Crystal	Space group	Case	Method	Result
Li2PtSn	P42/mmc	no spin	r2SCAN meta-GGA	enthalpy of formation -0.66 eV atom⁻¹
ZnAlBO4	I-4	-	r2SCAN meta-GGA	electron effective mass 0.46 m₀